Computed values

Calculations on tetragonal ReV11Si4 [P-4m2] with DFT-r2SCAN yield a ρ_calc of 6.95 g/cc, an energy relative to the most stable decomposition products of 4 meV per atom, an atomization energy per atom of 5.40 eV atom⁻¹ and a density of states at the Fermi energy of 1.14 per eV per atom. Calculations on orthorhombic InNi2As [Pmmn] with DFT-r2SCAN yield a ρ_calc of 8.27 g/cc, an energy relative to the most stable decomposition products of 3 meV per atom, an atomization energy per atom of 3.92 eV atom⁻¹ and a density of states at the Fermi energy of 0.52 per eV per atom. Calculations on tetragonal VPbO3 [I4/m] with r²SCAN+U yield a ρ_calc of 7.10 g/cc and an energy relative to the most stable decomposition products of 22 meV per atom. Calculations on tetragonal ordered InAs0.25P0.75 [I-42m] with r²SCAN+rVV10 yield a ρ_calc of 4.99 g/cc, an energy relative to the most stable decomposition products of 3 meV per atom and an atomization energy per atom of 3.39 eV atom⁻¹. Calculations on orthorhombic NiCo2 [Pnma] with DFT-r2SCAN yield a ρ_calc of 9.19 g/cc, an energy relative to the most stable decomposition products of 22 meV per atom, an atomization energy per atom of 4.67 eV atom⁻¹ and a density of states at the Fermi energy of 0.83 per eV per atom. Calculations on orthorhombic ordered Cd0.25Zn0.75MnS2 [Cmm2] with DFT-r2SCAN yield a ρ_calc of 3.86 g/cc, an energy relative to the most stable decomposition products of 11 meV per atom and an atomization energy per atom of 3.65 eV atom⁻¹. With r²SCAN+rVV10, we obtain for tetragonal In2GeTe [I-42d] a ρ_calc of 5.54 g/cc, an energy relative to the most stable decomposition products of 6 meV per atom and an atomization energy per atom of 3.18 eV atom⁻¹. With r²SCAN+U, we obtain for rhombohedral Ni3Mg2O8 [R-3m] a ρ_calc of 4.35 g/cc and an energy relative to the most stable decomposition products of 45 meV per atom. Calculations on rhombohedral MgLi2B2 [R-3m] with r²SCAN+rVV10 yield a ρ_calc of 1.47 g/cc, an energy relative to the most stable decomposition products of 50 meV per atom, an atomization energy per atom of 3.67 eV atom⁻¹ and a density of states at the Fermi energy of 0.21 per eV per atom. Calculations on tetragonal NbSnBaRbO6 [P4/nmm] with DFT-r2SCAN yield a ρ_calc of 6.44 g/cc, an energy relative to the most stable decomposition products of 5 meV per atom and an atomization energy per atom of 5.56 eV atom⁻¹. Calculations on Sc3BN [Imm2] with DFT-r2SCAN yield a ρ_calc of 3.36 g/cc, an energy relative to the most stable decomposition products of 237 meV per atom, an atomization energy per atom of 5.53 eV atom⁻¹ and a density of states at the Fermi energy of 0.39 per eV per atom. Calculations on rhombohedral Al3Ge2Sb2 [R3] with DFT-r2SCAN yield a ρ_calc of 4.16 g/cc, an energy relative to the most stable decomposition products of 98 meV per atom, an atomization energy per atom of 3.43 eV atom⁻¹ and a density of states at the Fermi energy of 0.36 per eV per atom. With r²SCAN+U, we obtain for rhombohedral NiCaO2 [R-3m] a ρ_calc of 4.88 g/cc and an energy relative to the most stable decomposition products of 57 meV per atom. With DFT-r2SCAN, we obtain for rhombohedral IrOs3HoP12 [R-3] a ρ_calc of 8.18 g/cc and an energy relative to the most stable decomposition products of 30 meV per atom. Calculations on rhombohedral SrZrB2O6 [R-3] with DFT-r2SCAN yield a ρ_calc of 4.02 g/cc, an energy relative to the most stable decomposition products of -3 meV per atom and an atomization energy per atom of 6.86 eV atom⁻¹. With r²SCAN+U, we obtain for triclinic MoNaO2 [P-1] a ρ_calc of 5.91 g/cc. Calculations on trigonal Ag3Rb4O2 [P321] with r²SCAN+rVV10 yield a ρ_calc of 4.76 g/cc, an energy relative to the most stable decomposition products of 206 meV per atom, an atomization energy per atom of 2.60 eV atom⁻¹ and a density of states at the Fermi energy of 0.47 per eV per atom. Calculations on cubic BiMg23Sr6 [Fm-3m] with DFT-r2SCAN yield a ρ_calc of 2.52 g/cc, an energy relative to the most stable decomposition products of 24 meV per atom, an atomization energy per atom of 1.88 eV atom⁻¹ and a density of states at the Fermi energy of 0.43 per eV per atom. Calculations on tetragonal VCrMnO6 [P42nm] with r²SCAN+U yield a ρ_calc of 4.89 g/cc and an energy relative to the most stable decomposition products of 42 meV per atom. With r²SCAN+rVV10, we obtain for orthorhombic HgAsP [I212121] a ρ_calc of 7.18 g/cc, an energy relative to the most stable decomposition products of 51 meV per atom, an atomization energy per atom of 2.40 eV atom⁻¹ and a density of states at the Fermi energy of 0.08 per eV per atom. Calculations on trigonal MoTiHfC3 [P-3m1] with DFT-r2SCAN yield a ρ_calc of 9.13 g/cc, an energy relative to the most stable decomposition products of 31 meV per atom, an atomization energy per atom of 7.34 eV atom⁻¹ and a density of states at the Fermi energy of 0.03 per eV per atom. Calculations on monoclinic Zn4SiO6 [P21] with DFT-r2SCAN yield a ρ_calc of 4.79 g/cc, an energy relative to the most stable decomposition products of 28 meV per atom and an atomization energy per atom of 4.52 eV atom⁻¹. With r²SCAN+rVV10, we obtain for rhombohedral La3KSe4 [R-3m] a ρ_calc of 5.36 g/cc, an energy relative to the most stable decomposition products of 12 meV per atom, an atomization energy per atom of 5.21 eV atom⁻¹ and a density of states at the Fermi energy of 0.39 per eV per atom. With DFT-r2SCAN, we obtain for trigonal ordered Mg0.75Cd0.25Se0.125S0.875 [P3m1] a ρ_calc of 2.94 g/cc and an atomization energy per atom of 3.64 eV atom⁻¹.